Simulation summary

With GGA-PBEsol, we obtain for Ni3PtSi4 in Pm (-1.6% biaxial strain in the (001) plane) an average volume per atom of 12.4 Å3/atom.
Calculations on P3Sr3V in Cmce with GGA-PBE yield a unit-cell edge length a of 18.46 angstrom, a lattice parameter b of 6.507 angstrom and a cell length c of 12.43 angstrom.
With r2SCAN meta-GGA, we obtain for Rb2ZrWCl6 in P-3m1 a calculated band gap of 0.38 eV.
Calculations on PdPtSi2 in P2_1/m (+0.75% shear strain between [010] and [001]) with GGA-PBE yield a mean nearest-neighbour distance of 2.446 angstrom, a distance from palladium to the closest atom in its first coordination shell of 2.443 angstrom and a maximum distance from Pd to its first-shell neighbors of 2.920 angstrom.
With r2SCAN+D3(BJ)+SOC, we obtain for Cs2PtBr3F3 in Fmm2 (remark: doubtful: it includes the strain energy of another functional's geometry) a formation energy from the elements of -1.85 eV per atom.
With PET-OMAD-S (machine-learned potential), we obtain for CuIn5Se8 in P-42m an average volume per atom of 27.2 Å3/atom.
Calculations on AuNa4Tl3 in P-4m2 with WC yield a mean density of states in a window of roughly ±0.2 eV centred on EF of 0.378 states/eV per atom.
With PET-OMat-S (machine-learned potential), we obtain for Hg3MgSeTe3 in P4/mmm a formation energy from the elements of -0.20 eV per atom.
Calculations on CN3Ti4 in Pmmm (at 3 GPa) with GGA-PBEsol yield a maximum distance from C to its first-shell neighbors of 2.121 angstrom and a relative volume change of -0.997 %.
With GGA-PBE, we obtain for CsF2K in P4/mmm an electron effective mass m* of 0.49 m_e.
With SevenNet-l3i5 (machine-learned potential), we obtain for BiO6ScTi2 in R3 (remark: without LO-TO splitting) a highest Γ-point phonon frequency of 498 cm-1.
Calculations on Al3As2Sb in Imm2 (-1% uniaxial strain along [010]) with MACE-MPA-0 (machine-learned potential) yield a total energy per atom referenced to zero strain of 0.682 meV per atom and a uniaxial stress (tension positive) of -0.870 GPa.
As measured, unstrained Na2S (Fm-3m) has a static permittivity of 5. With GGA-PBE, we obtain for cubic sodium sulphide (+0.5% biaxial strain in the (001) plane) a low-frequency dielectric constant of 7.0.
With GGA-PBEsol, we obtain for S5TaV in I4mm an average volume per atom of 30.9 Å3/atom.
Calculations on a sheet of BiI6Sb (+2% uniaxial strain along a shortest lattice vector, other dimensions held) with GGA-PBE (remark: doubtful) yield a hole effective mass mh* harmonically averaged over directions of 3.135 m_e.
When ZnS (phase not stated) is measured, the formation enthalpy is -206 kJ/mol (298 K). Calculations on 15R-zinc sulphide in R3m with MACE-MPA-0+D3(BJ) (machine-learned potential) yield a formation energy from the elements of -0.87 eV per atom.
Calculations on AlFeLa2O6 in C2/m with SCAN yield a magnetization M of 0.50 μB per atom.
In experiments on unstrained HfO2 (phase not stated), the electronic permittivity is 4 (refractive index squared). Calculations on anatase HfO2 in I41/amd (-2% biaxial strain in the (001) plane) with GGA-PBE yield a softest optical mode frequency at q = 0 (negative if unstable) of 111.5 cm-1 and a one-third of the trace of the high-frequency dielectric tensor of 4.064.
Calculations on rock salt lithium chloride (-0.8% uniaxial strain along [001]) with GGA-PBEsol yield a total energy per atom referenced to zero strain of 0.231 meV per atom and a uniaxial stress (tension positive) of -0.451 GPa.
With PBE0@PBE, we obtain for Ge3N4 in I-43d a calculated band gap of 3.70 eV.
Calculations on CaHf2O6Sr in Fm-3m with GGA-PBEsol (remark: doubtful) yield a hole effective mass mh* harmonically averaged over directions of 1.222 m_e.
With DFT-LDA, we obtain for Bi2Sb2Se3STe2 in Cm (remark: doubtful) a hole effective mass mh* harmonically averaged over directions of 0.125 m_e.
Calculations on HfO9Pb3TiZr in P3m1 (+2% biaxial strain in the (0001) plane, other dimensions held) with GLLB-SC yield a hole effective mass mh* harmonically averaged over directions of 0.942 m_e.
With rigid-ion Morse (force field), we obtain for BaSrZr2O6 in Amm2 (+1.12% shear strain between [100] and [010]) (remark: doubtful) a total energy per atom referenced to zero strain of 0.434 meV per atom and a tangential stress of 0.848 GPa.
With PET-OMAD-S+D3(BJ) (machine-learned potential), we obtain for C3Si2Sn in P3m1 a formation energy from the elements of 0.18 eV per atom.
With PET-OMat-S (machine-learned potential), we obtain for Hf3NbO8 in P2/m (remark: without LO-TO splitting) a highest Γ-point phonon frequency of 765 cm-1.
With GGA-PBE, we obtain for AlN2Y in I4_1/amd a hole effective mass mh* harmonically averaged over directions of 0.434 m_e.
Calculations on vacancy-ordered double perovskite cesium hexachlorotitanate (at 3 GPa) with TASK (remark: doubtful) yield a hole effective mass mh* harmonically averaged over directions of 1.609 m_e.
With vdW-DF2, we obtain for B3 aluminum phosphide (+2% biaxial strain in the (111) plane) a total energy per atom referenced to zero strain of 9.126 meV per atom and a mean in-plane stress σ∥ (positive = tensile) of 3.209 GPa.
Calculations on Si2TiZr in Pmn2_1 (-1.2% biaxial strain in the (001) plane) with PET-OMat-S (machine-learned potential) yield a total energy per atom referenced to zero strain of 4.400 meV per atom and a mean in-plane stress σ∥ (positive = tensile) of -3.679 GPa.
With MACE-MPA-0 (machine-learned potential), we obtain for Ag9AuIn2 in P4/mmm (-1.2% biaxial strain in the (100) plane) an average volume per atom of 18.5 Å3/atom.
Calculations on antifluorite magnesium germanide in Fm-3m with DFT-LDA yield an average volume per atom of 21.3 Å3/atom.